[r2SCAN+U] La4FeO8 (space group Cmmm): average spin moment per Fe atom including induced moments = 4 μ_B
[r2SCAN+U] NiAgF3 (space group R-3, #148): average spin moment per Ni atom including induced moments = 2 μ_B